| Compound | Functional | Remark | W_sep [J m⁻²] |
|---|---|---|---|
| W(111) (Im-3m) on an YOF(0001) (R-3m) substrate | r2SCAN+rVV10 | this method failed a lab check: work of separation | 0.70 |